* InSe (indium monoselenide), sheet, +0.75% biaxial strain in its plane: PBEsol electron affinity (EA) 4.45 eV
* ordered In₀.₅Ga₀.₅Se in I222, No. 23: r2SCAN volume 26.1 Å³/atom
* LiCr₃O₈ in Pnnm, No. 58, +2% uniaxial strain along [001]: PBEsol (remark: not the ground state) volume 11.6 Å³/atom
* InGa2Al3P6 in Pm: r2SCAN (remark: without LO-TO splitting) ω_max(Γ) 445 cm^-1